Relaxed structures from a DFT study of Ni on Si's site at the threading edge (a-type) dislocation in SiC (P63mc)

They can include metastable forms and reference structures, such as a clean host or a free molecule. Learned potentials proposed many of the starting structures, and made any amorphous part.

The defect in the perfect supercell (C240NiSi239, charge -1, net moment 3 μB), relaxed in r2SCAN:
480
Lattice="15.3883 -15.992 0 15.3883 15.992 0 0 0 10.0766" pbc="T T T"
C 13.85 -13.327 1.887
C 16.927 -13.317 1.896
C 12.311 -10.661 1.888
C 15.387 -10.658 1.885
C 18.468 -10.658 1.885
C 7.695 -7.997 1.888
C 10.772 -7.996 1.887
C 13.849 -7.994 1.887
C 16.927 -7.995 1.887
C 20.006 -7.994 1.887
C 6.157 -5.332 1.887
C 9.234 -5.331 1.887
C 12.311 -5.33 1.887
C 15.388 -5.33 1.887
C 18.466 -5.33 1.887
C 21.544 -5.33 1.887
C 24.621 -5.331 1.887
C 4.619 -2.669 1.885
C 7.695 -2.666 1.887
C 10.773 -2.665 1.887
C 13.85 -2.665 1.887
C 16.927 -2.665 1.887
C 20.005 -2.665 1.887
C 23.082 -2.665 1.887
C 26.159 -2.666 1.887
C 3.086 -0.005 1.896
C 6.159 -0.001 1.885
C 9.235 0 1.887
C 12.312 0 1.887
C 15.389 0 1.887
C 18.466 0 1.887
C 21.543 0 1.887
C 24.62 0 1.887
C 27.695 -0.001 1.885
C 30.769 -0.005 1.896
C 4.617 2.665 1.887
C 7.695 2.665 1.888
C 10.772 2.665 1.888
C 13.85 2.665 1.887
C 16.927 2.665 1.887
C 20.005 2.665 1.888
C 23.082 2.665 1.888
C 26.16 2.665 1.888
C 6.155 5.331 1.888
C 9.233 5.33 1.888
C 12.311 5.33 1.888
C 15.388 5.33 1.888
C 18.466 5.33 1.888
C 21.544 5.33 1.888
C 24.622 5.33 1.888
C 7.694 7.996 1.887
C 10.771 7.995 1.888
C 13.849 7.995 1.888
C 16.927 7.996 1.888
C 20.005 7.995 1.888
C 12.31 10.66 1.887
C 15.388 10.661 1.888
C 18.466 10.661 1.888
C 13.847 13.323 1.885
C 16.927 13.326 1.887
Si 15.392 -14.217 2.522
Si 13.853 -11.553 2.519
Si 16.927 -11.548 2.52
Si 9.234 -8.885 2.518
Si 12.312 -8.886 2.518
Si 15.388 -8.886 2.518
Si 18.466 -8.886 2.518
Si 21.543 -8.886 2.518
Si 7.694 -6.219 2.518
Si 10.772 -6.22 2.518
Si 13.849 -6.22 2.518
Si 16.927 -6.221 2.518
Si 20.005 -6.22 2.518
Si 23.083 -6.22 2.518
Si 6.154 -3.553 2.518
Si 9.232 -3.553 2.518
Si 12.31 -3.554 2.518
Si 15.388 -3.554 2.518
Si 18.466 -3.554 2.518
Si 21.544 -3.554 2.518
Si 24.623 -3.553 2.518
Si 1.539 -0.885 2.522
Si 4.618 -0.89 2.52
Si 7.693 -0.888 2.518
Si 10.771 -0.888 2.518
Si 13.849 -0.888 2.518
Si 16.927 -0.888 2.518
Si 20.005 -0.888 2.518
Si 23.084 -0.888 2.518
Si 26.162 -0.888 2.518
Si 29.236 -0.89 2.52
Si 3.074 1.775 2.522
Si 6.151 1.775 2.519
Si 9.231 1.777 2.518
Si 12.31 1.777 2.518
Si 15.388 1.777 2.518
Si 18.466 1.777 2.518
Si 21.545 1.777 2.518
Si 24.624 1.777 2.518
Si 27.703 1.775 2.519
Si 4.614 4.439 2.519
Si 7.692 4.441 2.519
Si 10.771 4.442 2.518
Si 13.849 4.443 2.518
Si 16.927 4.443 2.518
Si 20.005 4.443 2.518
Si 23.084 4.442 2.518
Si 26.163 4.441 2.519
Si 9.232 7.107 2.518
Si 12.31 7.108 2.518
Si 15.389 7.109 2.518
Si 18.466 7.109 2.518
Si 21.544 7.108 2.518
Si 10.772 9.773 2.518
Si 13.85 9.775 2.519
Si 16.927 9.775 2.519
Si 20.004 9.775 2.519
Si 12.312 12.439 2.518
Si 15.389 12.442 2.519
Si 18.465 12.442 2.519
C 15.388 -14.215 4.413
C 13.85 -11.549 4.414
C 16.927 -11.539 4.406
C 9.234 -8.885 4.413
C 12.311 -8.884 4.413
C 15.387 -8.881 4.412
C 18.467 -8.881 4.412
C 21.544 -8.884 4.413
C 7.696 -6.221 4.413
C 10.773 -6.219 4.413
C 13.849 -6.217 4.413
C 16.927 -6.217 4.413
C 20.005 -6.217 4.413
C 23.082 -6.219 4.413
C 6.158 -3.557 4.413
C 9.235 -3.555 4.413
C 12.311 -3.553 4.413
C 15.389 -3.553 4.413
C 18.466 -3.553 4.413
C 21.543 -3.553 4.413
C 24.62 -3.555 4.413
C 1.539 -0.889 4.413
C 4.626 -0.894 4.406
C 7.698 -0.889 4.413
C 10.774 -0.888 4.413
C 13.85 -0.888 4.413
C 16.927 -0.888 4.413
C 20.004 -0.888 4.413
C 23.081 -0.888 4.413
C 26.157 -0.889 4.413
C 29.228 -0.894 4.406
C 3.078 1.777 4.413
C 6.156 1.776 4.414
C 9.234 1.777 4.413
C 12.311 1.777 4.413
C 15.389 1.777 4.413
C 18.466 1.777 4.413
C 21.543 1.777 4.413
C 24.621 1.777 4.413
C 27.699 1.776 4.414
C 4.616 4.443 4.414
C 7.694 4.442 4.413
C 10.772 4.442 4.413
C 13.85 4.442 4.413
C 16.927 4.442 4.413
C 20.005 4.442 4.413
C 23.083 4.442 4.413
C 26.161 4.442 4.413
C 9.232 7.107 4.413
C 12.31 7.107 4.413
C 15.388 7.107 4.413
C 18.466 7.107 4.413
C 21.544 7.107 4.413
C 10.77 9.771 4.413
C 13.849 9.772 4.413
C 16.927 9.772 4.413
C 20.006 9.772 4.413
C 12.308 12.435 4.413
C 15.388 12.438 4.414
C 18.467 12.438 4.414
Si 13.856 -13.33 5.041
Si 16.927 -13.325 5.049
Si 12.315 -10.664 5.038
Si 15.391 -10.662 5.04
Si 18.463 -10.662 5.04
Si 7.696 -7.997 5.037
Si 10.774 -7.997 5.037
Si 13.85 -7.996 5.037
Si 16.927 -7.997 5.037
Si 20.004 -7.996 5.037
Si 6.156 -5.33 5.037
Si 9.234 -5.331 5.037
Si 12.311 -5.33 5.037
Si 15.389 -5.331 5.037
Si 18.466 -5.331 5.037
Si 21.544 -5.33 5.037
Si 24.621 -5.331 5.037
Si 4.618 -2.663 5.04
Si 7.694 -2.665 5.037
Si 10.772 -2.665 5.037
Si 13.85 -2.665 5.037
Si 16.927 -2.665 5.037
Si 20.005 -2.665 5.037
Si 23.083 -2.665 5.037
Si 26.161 -2.665 5.037
Si -0.001 -0.001 5.049
Si 3.079 -0.001 5.049
Si 6.154 -0.002 5.04
Si 9.233 -0.001 5.037
Si 12.311 0 5.037
Si 15.388 0 5.037
Si 18.466 0 5.037
Si 21.544 0 5.037
Si 24.622 -0.001 5.037
Si 27.701 -0.002 5.04
Si 4.61 2.662 5.041
Si 7.69 2.663 5.038
Si 10.77 2.665 5.037
Si 13.849 2.666 5.037
Si 16.927 2.666 5.037
Si 20.006 2.666 5.037
Si 23.084 2.665 5.037
Si 26.164 2.663 5.038
Si 6.152 5.328 5.038
Si 9.231 5.329 5.037
Si 12.31 5.331 5.037
Si 15.388 5.332 5.037
Si 18.466 5.332 5.037
Si 21.545 5.331 5.037
Si 24.624 5.329 5.037
Si 7.693 7.995 5.037
Si 10.771 7.995 5.037
Si 13.849 7.997 5.037
Si 16.927 7.998 5.037
Si 20.005 7.997 5.037
Si 12.31 10.661 5.037
Si 15.388 10.665 5.038
Si 18.466 10.665 5.038
Si 13.849 13.329 5.04
Si 16.927 13.334 5.041
C 13.847 -13.325 6.927
C 16.927 -13.241 6.898
C 12.309 -10.66 6.926
C 15.38 -10.648 6.927
C 18.475 -10.648 6.927
C 7.695 -7.998 6.926
C 10.772 -7.996 6.926
C 13.846 -7.99 6.926
C 16.927 -7.992 6.925
C 20.008 -7.99 6.926
C 6.159 -5.337 6.926
C 9.234 -5.331 6.926
C 12.31 -5.328 6.926
C 15.388 -5.329 6.925
C 18.466 -5.329 6.925
C 21.544 -5.328 6.926
C 24.62 -5.331 6.926
C 4.624 -2.68 6.927
C 7.697 -2.667 6.925
C 10.773 -2.665 6.926
C 13.85 -2.665 6.926
C 16.927 -2.664 6.925
C 20.004 -2.665 6.925
C 23.081 -2.665 6.925
C 26.157 -2.667 6.925
C 3.152 -0.043 6.898
C 6.171 0.001 6.927
C 9.24 0 6.926
C 12.313 0 6.926
C 15.389 0 6.926
C 18.465 0 6.926
C 21.541 0 6.926
C 24.615 0 6.926
C 27.683 0.001 6.927
C 30.702 -0.043 6.898
C 4.619 2.667 6.927
C 7.697 2.666 6.926
C 10.773 2.665 6.926
C 13.85 2.665 6.926
C 16.927 2.665 6.926
C 20.004 2.665 6.926
C 23.081 2.665 6.926
C 26.158 2.666 6.926
C 6.157 5.332 6.926
C 9.234 5.33 6.926
C 12.311 5.33 6.926
C 15.389 5.33 6.926
C 18.466 5.33 6.926
C 21.544 5.33 6.926
C 24.621 5.33 6.926
C 7.695 7.996 6.926
C 10.771 7.994 6.926
C 13.849 7.994 6.926
C 16.927 7.994 6.926
C 20.005 7.994 6.926
C 12.308 10.655 6.926
C 15.388 10.658 6.926
C 18.466 10.658 6.926
C 13.842 13.312 6.927
C 16.927 13.323 6.927
Si 12.316 -12.441 7.556
Si 15.398 -12.442 7.555
Si 18.457 -12.442 7.555
Si 10.774 -9.774 7.557
Si 13.849 -9.77 7.556
Si 16.927 -9.775 7.555
Si 20.006 -9.77 7.556
Si 9.234 -7.108 7.556
Si 12.31 -7.106 7.556
Si 15.388 -7.108 7.556
Si 18.466 -7.108 7.556
Si 21.544 -7.106 7.556
Si 4.619 -4.445 7.556
Si 7.694 -4.442 7.556
Si 10.771 -4.442 7.556
Si 13.849 -4.442 7.556
Si 16.927 -4.442 7.556
Si 20.005 -4.442 7.556
Si 23.083 -4.441 7.556
Si 26.161 -4.442 7.556
Si 3.079 -1.767 7.555
Si 6.153 -1.776 7.555
Si 9.232 -1.776 7.556
Si 12.311 -1.777 7.556
Si 15.388 -1.777 7.556
Si 18.466 -1.777 7.556
Si 21.544 -1.777 7.556
Si 24.622 -1.776 7.556
Si 27.701 -1.776 7.555
Ni 1.539 0.888 7.553
Si 4.609 0.882 7.555
Si 7.697 0.888 7.556
Si 10.773 0.888 7.557
Si 13.85 0.889 7.556
Si 16.927 0.889 7.556
Si 20.005 0.888 7.557
Si 23.081 0.888 7.557
Si 26.158 0.888 7.556
Si 29.246 0.883 7.555
Si 6.151 3.551 7.556
Si 9.231 3.553 7.557
Si 12.31 3.554 7.557
Si 15.388 3.554 7.557
Si 18.466 3.554 7.557
Si 21.545 3.554 7.557
Si 24.623 3.553 7.557
Si 7.693 6.218 7.557
Si 10.771 6.218 7.557
Si 13.849 6.219 7.557
Si 16.927 6.22 7.557
Si 20.005 6.219 7.557
Si 23.084 6.218 7.557
Si 9.233 8.884 7.556
Si 12.309 8.883 7.557
Si 15.389 8.886 7.557
Si 18.466 8.886 7.557
Si 21.545 8.883 7.557
Si 13.847 11.547 7.556
Si 16.927 11.555 7.556
Si 15.387 14.225 7.555
C 12.31 -12.438 9.452
C 15.388 -12.435 9.452
C 18.467 -12.435 9.452
C 10.771 -9.773 9.452
C 13.848 -9.77 9.451
C 16.927 -9.771 9.451
C 20.007 -9.77 9.451
C 9.233 -7.108 9.451
C 12.31 -7.106 9.451
C 15.388 -7.106 9.451
C 18.466 -7.107 9.451
C 21.545 -7.106 9.451
C 4.618 -4.446 9.451
C 7.695 -4.443 9.451
C 10.772 -4.442 9.451
C 13.85 -4.442 9.451
C 16.927 -4.442 9.451
C 20.005 -4.442 9.451
C 23.083 -4.442 9.451
C 26.16 -4.443 9.451
C 3.08 -1.779 9.452
C 6.156 -1.778 9.451
C 9.234 -1.777 9.451
C 12.311 -1.777 9.451
C 15.389 -1.777 9.451
C 18.466 -1.777 9.451
C 21.543 -1.777 9.451
C 24.621 -1.777 9.451
C 27.698 -1.778 9.451
C 1.539 0.888 9.536
C 4.619 0.888 9.452
C 7.697 0.889 9.451
C 10.774 0.889 9.451
C 13.85 0.889 9.451
C 16.927 0.889 9.451
C 20.004 0.889 9.451
C 23.081 0.889 9.451
C 26.157 0.889 9.451
C 29.235 0.888 9.452
C 6.156 3.554 9.452
C 9.234 3.554 9.452
C 12.311 3.554 9.451
C 15.389 3.554 9.451
C 18.466 3.553 9.451
C 21.543 3.554 9.451
C 24.621 3.554 9.452
C 7.695 6.22 9.452
C 10.772 6.218 9.452
C 13.85 6.218 9.452
C 16.927 6.218 9.452
C 20.005 6.218 9.452
C 23.082 6.218 9.452
C 9.233 8.884 9.451
C 12.31 8.883 9.452
C 15.388 8.883 9.452
C 18.466 8.883 9.452
C 21.544 8.883 9.452
C 13.848 11.546 9.451
C 16.927 11.548 9.452
C 15.386 14.213 9.452
Si 13.855 -13.33 10.072
Si 16.927 -13.338 10.074
Si 12.312 -10.663 10.075
Si 15.389 -10.666 10.073
Si 18.466 -10.666 10.073
Si 7.694 -7.996 10.075
Si 10.772 -7.997 10.075
Si 13.849 -7.997 10.075
Si 16.927 -7.999 10.074
Si 20.005 -7.997 10.075
Si 6.154 -5.33 10.075
Si 9.232 -5.33 10.075
Si 12.31 -5.331 10.075
Si 15.388 -5.332 10.075
Si 18.466 -5.332 10.075
Si 21.545 -5.331 10.075
Si 24.623 -5.33 10.075
Si 4.612 -2.663 10.073
Si 7.691 -2.664 10.074
Si 10.77 -2.665 10.075
Si 13.849 -2.666 10.075
Si 16.927 -2.666 10.075
Si 20.006 -2.666 10.075
Si 23.084 -2.665 10.075
Si 26.163 -2.664 10.074
Si 0.01 0.005 10.074
Si 3.068 0.005 10.074
Si 6.151 0.002 10.073
Si 9.232 0.001 10.075
Si 12.31 0 10.075
Si 15.388 0 10.075
Si 18.466 0 10.075
Si 21.544 0 10.075
Si 24.623 0.001 10.075
Si 27.703 0.002 10.073
Si 4.611 2.662 10.072
Si 7.691 2.665 10.075
Si 10.771 2.665 10.075
Si 13.849 2.666 10.075
Si 16.927 2.666 10.075
Si 20.005 2.666 10.075
Si 23.084 2.665 10.075
Si 26.163 2.665 10.075
Si 6.154 5.329 10.075
Si 9.232 5.33 10.075
Si 12.31 5.331 10.075
Si 15.388 5.331 10.075
Si 18.466 5.331 10.075
Si 21.544 5.331 10.075
Si 24.622 5.33 10.075
Si 7.694 7.995 10.075
Si 10.772 7.996 10.075
Si 13.85 7.997 10.075
Si 16.927 7.997 10.075
Si 20.005 7.997 10.075
Si 12.312 10.662 10.075
Si 15.389 10.664 10.075
Si 18.465 10.664 10.075
Si 13.854 13.329 10.073
Si 16.927 13.333 10.073

The defect in the perfect supercell (C240NiSi239, charge -1, net moment 3 μB), relaxed in r2SCAN:
480
Lattice="15.3883 -15.992 0 15.3883 15.992 0 0 0 10.0766" pbc="T T T"
Ni 0 0 0.012
C 13.849 -13.324 1.888
C 16.927 -13.324 1.888
C 12.31 -10.658 1.888
C 15.388 -10.659 1.886
C 18.467 -10.658 1.888
C 7.695 -7.996 1.887
C 10.772 -7.994 1.887
C 13.85 -7.994 1.887
C 16.927 -7.994 1.887
C 20.005 -7.994 1.887
C 6.157 -5.332 1.887
C 9.234 -5.33 1.887
C 12.311 -5.33 1.887
C 15.388 -5.33 1.887
C 18.466 -5.33 1.887
C 21.543 -5.33 1.887
C 24.62 -5.332 1.887
C 4.618 -2.666 1.886
C 7.696 -2.666 1.887
C 10.773 -2.665 1.887
C 13.85 -2.665 1.887
C 16.927 -2.665 1.887
C 20.004 -2.665 1.887
C 23.081 -2.666 1.887
C 26.159 -2.667 1.886
C 3.08 -0.001 1.888
C 6.159 -0.001 1.888
C 9.235 0 1.887
C 12.312 0 1.887
C 15.388 0 1.887
C 18.465 0 1.887
C 21.542 0 1.888
C 24.618 -0.001 1.888
C 27.697 -0.001 1.888
C 4.616 2.665 1.887
C 7.694 2.665 1.887
C 10.772 2.665 1.887
C 13.85 2.665 1.887
C 16.927 2.665 1.887
C 20.005 2.665 1.887
C 23.082 2.665 1.887
C 26.16 2.665 1.887
C 6.155 5.331 1.887
C 9.232 5.33 1.887
C 12.31 5.33 1.887
C 15.388 5.33 1.887
C 18.466 5.33 1.887
C 21.544 5.33 1.887
C 24.622 5.331 1.887
C 7.693 7.996 1.887
C 10.771 7.994 1.888
C 13.849 7.995 1.887
C 16.928 7.995 1.887
C 20.006 7.994 1.888
C 12.308 10.658 1.888
C 15.388 10.661 1.887
C 18.469 10.658 1.888
C 13.847 13.325 1.888
C 16.929 13.325 1.888
C 0 0 1.981
Si 15.388 -14.225 2.519
Si 13.85 -11.554 2.516
Si 16.927 -11.554 2.516
Si 9.234 -8.885 2.518
Si 12.311 -8.885 2.518
Si 15.388 -8.887 2.518
Si 18.466 -8.885 2.518
Si 21.543 -8.885 2.518
Si 7.694 -6.219 2.518
Si 10.772 -6.219 2.518
Si 13.85 -6.22 2.518
Si 16.927 -6.22 2.518
Si 20.005 -6.219 2.518
Si 23.083 -6.219 2.518
Si 6.153 -3.553 2.517
Si 9.232 -3.553 2.518
Si 12.31 -3.554 2.518
Si 15.388 -3.554 2.518
Si 18.466 -3.554 2.518
Si 21.545 -3.553 2.518
Si 24.623 -3.553 2.518
Si 1.53 -0.884 2.519
Si 4.612 -0.887 2.516
Si 7.693 -0.888 2.518
Si 10.771 -0.888 2.518
Si 13.849 -0.888 2.518
Si 16.927 -0.888 2.518
Si 20.005 -0.888 2.518
Si 23.084 -0.888 2.518
Si 26.164 -0.887 2.516
Si 29.246 -0.884 2.519
Si 3.072 1.773 2.516
Si 6.152 1.776 2.518
Si 9.232 1.777 2.518
Si 12.31 1.777 2.518
Si 15.388 1.777 2.518
Si 18.467 1.777 2.518
Si 21.545 1.777 2.518
Si 24.625 1.776 2.518
Si 27.705 1.773 2.517
Si 4.614 4.44 2.518
Si 7.692 4.441 2.518
Si 10.771 4.442 2.518
Si 13.849 4.443 2.518
Si 16.927 4.443 2.518
Si 20.006 4.442 2.518
Si 23.085 4.441 2.518
Si 26.163 4.44 2.518
Si 9.232 7.107 2.518
Si 12.311 7.109 2.518
Si 15.388 7.109 2.518
Si 18.466 7.109 2.518
Si 21.544 7.107 2.518
Si 10.772 9.773 2.518
Si 13.85 9.776 2.518
Si 16.927 9.776 2.518
Si 20.005 9.773 2.518
Si 12.314 12.44 2.516
Si 15.388 12.444 2.516
Si 18.463 12.44 2.516
C 15.388 -14.205 4.422
C 13.849 -11.545 4.411
C 16.928 -11.545 4.411
C 9.234 -8.885 4.413
C 12.31 -8.882 4.413
C 15.388 -8.882 4.412
C 18.466 -8.882 4.413
C 21.543 -8.885 4.413
C 7.696 -6.22 4.413
C 10.772 -6.218 4.413
C 13.85 -6.218 4.413
C 16.927 -6.218 4.413
C 20.004 -6.218 4.413
C 23.081 -6.22 4.413
C 6.158 -3.555 4.412
C 9.234 -3.554 4.413
C 12.311 -3.553 4.413
C 15.388 -3.553 4.413
C 18.465 -3.553 4.413
C 21.542 -3.554 4.413
C 24.619 -3.555 4.412
C 1.548 -0.894 4.422
C 4.621 -0.89 4.411
C 7.696 -0.889 4.413
C 10.773 -0.888 4.413
C 13.85 -0.888 4.413
C 16.927 -0.888 4.413
C 20.004 -0.888 4.413
C 23.08 -0.889 4.413
C 26.156 -0.89 4.411
C 29.229 -0.894 4.422
C 3.077 1.776 4.413
C 6.155 1.776 4.413
C 9.233 1.777 4.413
C 12.311 1.777 4.413
C 15.388 1.777 4.413
C 18.466 1.777 4.413
C 21.544 1.777 4.413
C 24.622 1.776 4.413
C 27.7 1.776 4.413
C 4.616 4.442 4.413
C 7.694 4.442 4.413
C 10.771 4.442 4.413
C 13.849 4.442 4.413
C 16.927 4.442 4.413
C 20.005 4.442 4.413
C 23.083 4.442 4.413
C 26.161 4.442 4.413
C 9.232 7.107 4.413
C 12.31 7.107 4.413
C 15.388 7.108 4.413
C 18.466 7.107 4.413
C 21.545 7.107 4.413
C 10.77 9.771 4.413
C 13.849 9.773 4.413
C 16.927 9.773 4.413
C 20.007 9.771 4.413
C 12.307 12.435 4.411
C 15.388 12.439 4.413
C 18.47 12.435 4.411
Si 13.853 -13.325 5.039
Si 16.924 -13.325 5.039
Si 12.313 -10.662 5.037
Si 15.388 -10.663 5.036
Si 18.464 -10.662 5.037
Si 7.696 -7.997 5.037
Si 10.773 -7.996 5.037
Si 13.85 -7.997 5.037
Si 16.927 -7.997 5.037
Si 20.004 -7.996 5.037
Si 6.156 -5.33 5.037
Si 9.233 -5.331 5.037
Si 12.311 -5.331 5.037
Si 15.388 -5.331 5.037
Si 18.466 -5.331 5.037
Si 21.543 -5.331 5.037
Si 24.621 -5.33 5.037
Si 4.616 -2.665 5.036
Si 7.693 -2.665 5.037
Si 10.772 -2.665 5.037
Si 13.849 -2.665 5.037
Si 16.927 -2.665 5.037
Si 20.005 -2.665 5.037
Si 23.083 -2.665 5.037
Si 26.161 -2.665 5.036
Si 0 0 5.036
Si 3.077 -0.004 5.039
Si 6.153 -0.001 5.037
Si 9.232 0 5.037
Si 12.31 0 5.037
Si 15.388 0 5.037
Si 18.466 0 5.037
Si 21.544 0 5.037
Si 24.623 -0.002 5.037
Si 27.699 -0.004 5.039
Si 4.611 2.662 5.038
Si 7.691 2.664 5.037
Si 10.77 2.665 5.037
Si 13.849 2.666 5.037
Si 16.928 2.666 5.037
Si 20.006 2.665 5.037
Si 23.086 2.664 5.037
Si 26.165 2.662 5.038
Si 6.152 5.329 5.037
Si 9.231 5.33 5.037
Si 12.31 5.332 5.037
Si 15.388 5.332 5.037
Si 18.467 5.332 5.037
Si 21.546 5.33 5.037
Si 24.624 5.329 5.037
Si 7.693 7.995 5.037
Si 10.771 7.996 5.037
Si 13.849 7.999 5.037
Si 16.927 7.999 5.037
Si 20.006 7.996 5.037
Si 12.31 10.663 5.037
Si 15.388 10.667 5.038
Si 18.467 10.663 5.037
Si 13.847 13.328 5.039
Si 16.93 13.328 5.039
C 13.848 -13.321 6.921
C 16.928 -13.321 6.921
C 12.31 -10.659 6.925
C 15.388 -10.659 6.925
C 18.467 -10.659 6.925
C 7.695 -7.996 6.926
C 10.772 -7.995 6.925
C 13.849 -7.994 6.925
C 16.927 -7.994 6.925
C 20.005 -7.995 6.925
C 6.157 -5.332 6.925
C 9.234 -5.33 6.925
C 12.311 -5.33 6.925
C 15.388 -5.33 6.925
C 18.466 -5.33 6.925
C 21.543 -5.33 6.925
C 24.62 -5.332 6.925
C 4.619 -2.667 6.925
C 7.696 -2.666 6.925
C 10.773 -2.665 6.926
C 13.85 -2.665 6.926
C 16.927 -2.665 6.926
C 20.004 -2.665 6.926
C 23.081 -2.666 6.925
C 26.158 -2.667 6.925
C 0 0 6.926
C 3.083 -0.002 6.921
C 6.158 0 6.925
C 9.235 0 6.925
C 12.311 0 6.926
C 15.388 0 6.926
C 18.465 0 6.926
C 21.542 0 6.926
C 24.619 0 6.925
C 27.693 -0.002 6.921
C 4.616 2.665 6.927
C 7.694 2.665 6.926
C 10.772 2.665 6.926
C 13.85 2.665 6.926
C 16.927 2.665 6.926
C 20.005 2.665 6.926
C 23.082 2.665 6.926
C 26.16 2.665 6.927
C 6.155 5.331 6.926
C 9.233 5.33 6.926
C 12.31 5.33 6.926
C 15.388 5.33 6.926
C 18.466 5.33 6.926
C 21.544 5.33 6.926
C 24.622 5.331 6.926
C 7.694 7.996 6.926
C 10.771 7.994 6.926
C 13.849 7.995 6.926
C 16.927 7.995 6.926
C 20.006 7.994 6.925
C 12.309 10.659 6.925
C 15.388 10.661 6.927
C 18.468 10.659 6.925
C 13.845 13.322 6.921
C 16.932 13.322 6.921
Si 12.315 -12.44 7.561
Si 15.388 -12.442 7.557
Si 18.462 -12.44 7.561
Si 10.773 -9.773 7.557
Si 13.85 -9.774 7.557
Si 16.927 -9.774 7.557
Si 20.003 -9.773 7.557
Si 9.233 -7.107 7.557
Si 12.311 -7.108 7.556
Si 15.388 -7.108 7.556
Si 18.466 -7.108 7.556
Si 21.543 -7.107 7.556
Si 4.616 -4.441 7.557
Si 7.694 -4.442 7.556
Si 10.772 -4.442 7.556
Si 13.85 -4.442 7.556
Si 16.927 -4.442 7.556
Si 20.005 -4.442 7.556
Si 23.083 -4.442 7.556
Si 26.161 -4.441 7.557
Si 3.074 -1.775 7.557
Si 6.154 -1.777 7.557
Si 9.232 -1.777 7.556
Si 12.31 -1.777 7.556
Si 15.388 -1.777 7.556
Si 18.466 -1.777 7.556
Si 21.544 -1.777 7.556
Si 24.623 -1.777 7.557
Si 27.702 -1.775 7.557
Si 1.542 0.89 7.566
Si 4.613 0.886 7.561
Si 7.693 0.887 7.557
Si 10.771 0.888 7.557
Si 13.849 0.889 7.556
Si 16.927 0.889 7.556
Si 20.005 0.888 7.557
Si 23.084 0.887 7.557
Si 26.164 0.886 7.561
Si 29.235 0.89 7.566
Si 6.152 3.552 7.557
Si 9.231 3.553 7.557
Si 12.31 3.554 7.557
Si 15.388 3.555 7.556
Si 18.467 3.554 7.557
Si 21.546 3.553 7.557
Si 24.625 3.552 7.558
Si 7.693 6.218 7.557
Si 10.771 6.219 7.557
Si 13.849 6.221 7.557
Si 16.927 6.221 7.557
Si 20.006 6.219 7.557
Si 23.084 6.218 7.557
Si 9.232 8.885 7.556
Si 12.31 8.885 7.557
Si 15.388 8.888 7.557
Si 18.467 8.885 7.557
Si 21.544 8.885 7.556
Si 13.849 11.553 7.561
Si 16.928 11.553 7.561
Si 15.388 14.212 7.566
C 3.081 -1.779 9.45
C 1.615 0.933 9.42
C 29.161 0.933 9.42
C 15.388 14.126 9.42
C 12.304 -12.423 9.454
C 15.388 -12.434 9.45
C 18.472 -12.423 9.454
C 10.769 -9.767 9.451
C 13.849 -9.769 9.451
C 16.928 -9.769 9.451
C 20.008 -9.767 9.451
C 9.232 -7.106 9.451
C 12.31 -7.106 9.451
C 15.388 -7.105 9.451
C 18.466 -7.106 9.451
C 21.544 -7.106 9.451
C 4.619 -4.445 9.451
C 7.695 -4.442 9.451
C 10.772 -4.441 9.451
C 13.85 -4.441 9.451
C 16.927 -4.441 9.451
C 20.004 -4.442 9.451
C 23.081 -4.442 9.451
C 26.158 -4.445 9.451
C 6.158 -1.778 9.451
C 9.235 -1.777 9.451
C 12.311 -1.777 9.451
C 15.388 -1.776 9.451
C 18.465 -1.777 9.451
C 21.542 -1.777 9.451
C 24.618 -1.778 9.451
C 27.696 -1.779 9.45
C 4.632 0.886 9.454
C 7.701 0.888 9.451
C 10.774 0.888 9.451
C 13.85 0.889 9.451
C 16.927 0.889 9.451
C 20.002 0.888 9.451
C 23.076 0.888 9.451
C 26.144 0.886 9.454
C 6.157 3.555 9.452
C 9.234 3.553 9.451
C 12.311 3.553 9.451
C 15.388 3.553 9.451
C 18.466 3.553 9.451
C 21.543 3.553 9.451
C 24.619 3.555 9.452
C 7.695 6.219 9.451
C 10.771 6.217 9.451
C 13.849 6.218 9.451
C 16.927 6.218 9.451
C 20.006 6.217 9.451
C 23.082 6.219 9.451
C 9.232 8.883 9.451
C 12.307 8.878 9.451
C 15.388 8.882 9.452
C 18.469 8.878 9.451
C 21.544 8.883 9.451
C 13.84 11.537 9.454
C 16.937 11.537 9.454
Si 13.85 -13.336 10.072
Si 16.927 -13.336 10.072
Si 12.309 -10.658 10.075
Si 15.388 -10.666 10.073
Si 18.468 -10.658 10.075
Si 7.694 -7.996 10.075
Si 10.771 -7.995 10.075
Si 13.85 -7.997 10.075
Si 16.927 -7.997 10.075
Si 20.006 -7.995 10.075
Si 6.154 -5.33 10.075
Si 9.232 -5.33 10.075
Si 12.31 -5.331 10.075
Si 15.388 -5.331 10.075
Si 18.466 -5.331 10.075
Si 21.545 -5.33 10.075
Si 24.622 -5.33 10.075
Si 4.612 -2.663 10.073
Si 7.693 -2.665 10.075
Si 10.771 -2.665 10.075
Si 13.849 -2.665 10.075
Si 16.927 -2.665 10.075
Si 20.005 -2.665 10.075
Si 23.084 -2.665 10.075
Si 26.164 -2.663 10.073
Si 3.069 0.004 10.072
Si 6.159 0 10.075
Si 9.234 0 10.075
Si 12.311 0 10.075
Si 15.388 0 10.075
Si 18.466 0 10.075
Si 21.542 0 10.075
Si 24.618 0 10.075
Si 27.707 0.004 10.072
Si 4.613 2.663 10.074
Si 7.693 2.665 10.075
Si 10.771 2.665 10.075
Si 13.85 2.666 10.075
Si 16.927 2.666 10.075
Si 20.005 2.665 10.075
Si 23.084 2.664 10.075
Si 26.164 2.663 10.074
Si 6.154 5.33 10.075
Si 9.232 5.33 10.075
Si 12.31 5.331 10.075
Si 15.388 5.331 10.075
Si 18.466 5.331 10.075
Si 21.545 5.33 10.075
Si 24.622 5.33 10.075
Si 7.694 7.996 10.075
Si 10.771 7.994 10.075
Si 13.849 7.997 10.075
Si 16.927 7.997 10.075
Si 20.006 7.994 10.075
Si 12.309 10.658 10.075
Si 15.388 10.665 10.074
Si 18.468 10.658 10.075
Si 13.858 13.331 10.072
Si 16.919 13.331 10.072
